First-principles data

Formula	Space group	Case	Theory	Remark	Result
Au3Cu(111)	No. 221	4.6-Å-thick slab	r2SCAN	doubtful	density of states within about 0.2 eV of the Fermi energy 0.297 states/eV per atom
Cd2NF(11-20)	No. 166	3.5-Å-thick slab	PBEsol	-	density of states within about 0.2 eV of the Fermi energy 0.346 states/eV per atom
SiTiN2(11-20)	No. 166	6.9-Å-thick slab	PBE	-	density of states within about 0.2 eV of the Fermi energy 0.388 states/eV per atom
CoSi2	-	(110) film, about 10 Å thick, with Mo for the outermost Co	PBE	-	density of states within about 0.2 eV of the Fermi energy 0.521 states/eV per atom
tetragonal Bi2Pd	-	two-dimensional crystal, layer count 4	LDA	-	density of states within about 0.2 eV of the Fermi energy 0.413 states/eV per atom
PtAl2	No. 140	-	PBEsol	-	density of states within about 0.2 eV of the Fermi energy 0.382 states/eV per atom
CoFe	-	(110) thin film, with a thickness of about 10 Å	PBE	-	density of states within about 0.2 eV of the Fermi energy 0.616 states/eV per atom; spin polarization P close to the Fermi level -51.58 %; max. atomic spin moment m_s 2.851 μ_B
VReSi4	-	(100) film, about 8 Å thick ({001} on the underlying tetragonal axes)	PBEsol	-	density of states within about 0.2 eV of the Fermi energy 0.675 states/eV per atom
rock-salt TiN(001)	-	10.6-Å-thick slab	PW91	-	density of states within about 0.2 eV of the Fermi energy 0.436 states/eV per atom
fcc Ir	Fm-3m	(001) surface, 5.8 Å film	PBE	-	density of states within about 0.2 eV of the Fermi energy 1.248 states/eV per atom
TlIn(11-20)	No. 166	8.7-Å-thick slab	LDA (VWN)	-	density of states within about 0.2 eV of the Fermi energy 0.572 states/eV per atom
PtPb	P63/mmc	(10-10) surface, 14.9 Å film	PBEsol	-	density of states within about 0.2 eV of the Fermi energy 0.561 states/eV per atom